DFT results

Q: What does PET-OMat-S+D3(BJ) (machine-learned potential) give for CdI2-type SnSe2 (ε_biax = +2% in the (0001) plane, all other strains zero)?
A: The E_strain is 8.069 meV per atom and the average of the two in-plane principal stresses (tension taken as positive) is 2.375 GPa.

Q: What does optB86b-vdW give for Li2TaNbS6 in R3, no. 146 (ε_biax = -2% in the (0001) plane)?
A: The calculated Eg^dir is 0.867 eV.

Q: What does GGA-PBE give for V2W5N7 in Amm2 (+3% shear strain between [010] and [001])?
A: The nearest-neighbor distance averaged over all atoms is 2.146 Å, the shortest V–neighbor distance in the first coordination shell is 2.135 Å and the longest V–X distance (X = first-shell neighbor) is 2.167 Å.

Q: What does LDA give for YAl3O6 in R3, no. 146?
A: The static εr is 13.2.

Q: What does GGA-PBE give for hexagonal LiI (ε_biax = -1.5% in the (0001) plane)?
A: The hole effective mass mh* harmonically averaged over directions is 0.931 mₑ.

Q: What does GGA-PBEsol give for Al4NPAs2 in P-42m, no. 111 (fixed Ga4NPAs2 cell) (remark: doubtful)?
A: The near-Fermi-level density of states (DOS, window half-width ≈ 0.2 eV) is 0.034 states/eV per atom.

Q: What does HSE give for a free-standing 2D crystal of ordered NiSe0.5Te0.5 (remark: doubtful: this k-mesh is coarse for a metal)?
A: The work function φ is 5.30 eV.

Task: estimate the PW91+SOC result for ordered Zr0.5Ti0.5Si in Pmmm, no. 47 (at p = 12 GPa).
Answer: near-Fermi-level density of states (DOS, window half-width ≈ 0.2 eV) 0.481 states/eV per atom and average electron speed at the Fermi level 5.200 10⁵ m/s